1. As2 Fe1 O6 (C2/m, no. 12): r²SCAN+U elastic stiffness constant C11 381 GPa, elastic stiffness constant C12 158 GPa, elastic stiffness constant C13 76.6 GPa, elastic stiffness constant C22 382 GPa, elastic stiffness constant C23 72.4 GPa, elastic stiffness constant C33 199 GPa
2. ScAu4Al3 (R-3m): r2SCAN meta-GGA Sc 3d partial density of states at the Fermi level per eV per Sc atom 0.96, Au 5d partial density of states at the Fermi level per eV per Au atom 0.089, Al 3p partial density of states at the Fermi level per eV per Al atom 0.35
3. La2 Ni4 P3 Zn1 (P-4m2, no. 115): r2SCAN meta-GGA interband ε2 at 0.5 eV 74, interband ε2 at 0.75 eV 32, interband ε2 at 1 eV 20, interband ε2 at 1.25 eV 21, interband ε2 at 1.5 eV 15, interband ε2 at 2 eV 13
4. Sc1 Sn1 Zr1 (P4/nmm, no. 129): r2SCAN meta-GGA ΔEf -0.62 eV/atom
5. At2 Br1 Tl3 (Immm, no. 71): HSE06 hybrid DFT calculated direct band gap 2.20 eV, calculated Eg (with SOC) 1.59 eV, calculated minimum direct band gap with spin-orbit coupling 1.59 eV
6. NaTlHgS2 (C2/m): r²SCAN+rVV10 shifted to the HSE06 gap n at 589 nm along the indicatrix axis 4° from the crystallographic c axis 2.65, refractive index at 589 nm nearly parallel to a* 3.46, real part of the refractive index for E ∥ b at 589 nm 3.84
7. H10 O8 Se1 (P-421c, no. 114): r²SCAN+rVV10 minimum H–O interatomic distance 0.99 angstrom, minimum Se–O interatomic distance 1.65 angstrom
8. Ca1 Cu1 Ir1 O5 (P1, no. 1): r2SCAN meta-GGA ΔEf -1.39 eV/atom
9. Ca1 Mg14 Zr1 (P-6m2, no. 187): r2SCAN meta-GGA Bader partial charge averaged over Ca sites 1.14 e, Bader partial charge averaged over Mg sites 0.33 e, Bader partial charge averaged over Zr sites -5.71 e
10. Au3 Ca2 Ga4 Sn1 (P-4m2, no. 115), recoil-free γ-ray resonance absorption by tin-119: r2SCAN meta-GGA Sn Mössbauer isomer shift with respect to CaSnO3 or SnO2 1.97 mm/s, quadrupole splitting ΔEQ of Sn 0.97 mm/s, EFG Vzz (Sn) -11.7 ×10²¹ V/m², EFG asymmetry parameter η at the Sn site 0.00
11. Cu2 Ga2 Pt1 (C2/m, no. 12): r2SCAN meta-GGA Re εr at 633 nm wavelength -7.7, imaginary part of the relative permittivity at 633 nm 17
12. Y8GaSn2 (C2/m): r2SCAN meta-GGA minimum Y–Ga interatomic distance 2.98 angstrom, minimum Y–Sn interatomic distance 3.13 angstrom
13. La8FeAg2 (C2/m): r2SCAN meta-GGA magnetization M 0.24 μB per atom
14. C3 V4 Zn1 (P63/mmc, no. 194): r2SCAN meta-GGA Bader volume averaged over V sites 8.6 Å^3, Bader volume averaged over Zn sites 17.0 Å^3, Bader volume averaged over C sites 10.5 Å^3
15. Pd1 Rh1 Ti1 Zn1 (F-43m, no. 216): r2SCAN meta-GGA L* (CIELAB colour) 74, CIE 1976 a* coordinate 4, CIELAB b* (+ yellow, − blue) -1, CIE 1976 a,b chroma 4
16. Cr1 Fe2 Rh1 (I-4m2, no. 119): r2SCAN meta-GGA local magnetic moment on Cr -2.95 μB, local magnetic moment on Rh 0.49 μB
17. Al2 Ga2 Y1 (I4/mmm, no. 139): r2SCAN meta-GGA optical absorption per unit volume of a small spherical particle in water between 400 and 700 nm 12 μm²/μm³, optical absorption per unit volume of a small spherical particle in water between 700 and 1350 nm 4.1 μm²/μm³
18. Zr2NiSb2 (P63/mmc): r2SCAN meta-GGA electronic density of states N(EF) with SO coupling 0.22 per eV per atom
19. FrZnCmTe3 (Cmcm, no. 63): r²SCAN+rVV10 shifted to the HSE06 gap n(0) 2.56, high-frequency dielectric constant ε∞ 6.55, refractive index n (λ = 589 nm) 2.86, birefringence in the long-wavelength limit 0.171, birefringence value (Δn) at λ = 589 nm 0.279, photon energy hν at the 1 per micron onset of direct absorption 2.43 eV
20. diborane (P21/c, no. 14): r²SCAN+rVV10 conduction-band effective mass 2.00 m₀
21. C10H15Cl (P-1): r²SCAN+rVV10 average volume per atom 7.9 A^3/atom
22. Cu3 O6 Sc1 (Cmmm, no. 65): r2SCAN meta-GGA compression modulus 194 GPa
23. Ga3 Sn1 Zn2 (Cmcm, no. 63): r2SCAN meta-GGA (remark: elastically unstable) elastic stiffness constant C44 10.0 GPa, elastic stiffness constant C55 -6.7 GPa, elastic stiffness constant C66 5.7 GPa
24. Ca3 P4 U1 (P2/c, no. 13): r2SCAN meta-GGA minimum U–P interatomic distance 2.63 angstrom, minimum Ca–P interatomic distance 2.85 angstrom